DFT results

crystal & symmetry & case & method & remark & substitution energy [eV] \\
\hline
IrRhNiAl3 & P3m1 & Hg substituting for Al (next to 3 Ir, 2 Ni and 3 Rh), 1 in 18 & rev-vdW-DF2 & doubtful: it includes the strain energy of another functional's geometry & 2.98 \\
C11b Cr2Al & I4/mmm & Zr substituting for Cr, 1 in 18 & HSE06 & doubtful: it includes the strain energy of another functional's geometry & 0.68 \\
CuHfSn & I4/mmm, tetragonal & substitutional Pb on the Sn site, substituted fraction x = 1/10 & HSE06 & - & 0.84 \\
K2CdTiO4 & I-4 & V substituting for Ti, 1 in 4 & PBEsol & doubtful: it relaxed to a cell whose proportions differ from the given one's by over 8% & 2.29 \\
SrCu2O3 & Cmmm & F substituting for O (3-fold site), 1 in 18 & HSE06 & doubtful: it includes the strain energy of another functional's geometry & -1.44 \\
Al$_{3}$Cu$_{2}$ & P$\bar{3}$m1, trigonal & substitutional Ir on the Cu site, substituted fraction x = 1/12 & BLYP & doubtful: it includes the strain energy of another functional's geometry & -2.75 \\
Ba$_{4}$Bi$_{3}$KO & Fmmm, orthorhombic & substitutional Y on the Ba site, substituted fraction x = 1/16 & r2SCAN & doubtful: it includes the strain energy of another functional's geometry & 0.53 \\
AsIn$_{5}$P$_{2}$Sb$_{2}$ & F222, orthorhombic & substitutional Ge on the In site (next to 4 Sb), substituted fraction x = 1/15 & PBEsol & - & 0.78 \\
wurtzite magnesium telluride & P6$_{3}$mc, hexagonal & substitutional Hf on the Mg site, substituted fraction x = 1/18 & PET-OMat-S (machine-learned potential) & - & 2.68 \\
Cs$_{3}$Cu$_{2}$P$_{2}$Rb & Pm, monoclinic & substitutional As on the P site (10-fold site), substituted fraction x = 1/8 & PBEsol & - & -0.02 \\
Fe$_{2}$S$_{2}$Tl & I4/mmm, tetragonal & substitutional Ni on the Fe site, substituted fraction x = 1/10 & PBEsol & - & 0.60 \\
Se$_{6}$TaZr$_{2}$ & P$\bar{1}$, triclinic & substitutional Br on the Se site (next to 2 Ta and 1 Zr), substituted fraction x = 1/24 & PET-OMat-S (machine-learned potential) & doubtful: it includes the strain energy of another functional's geometry & -0.36 \\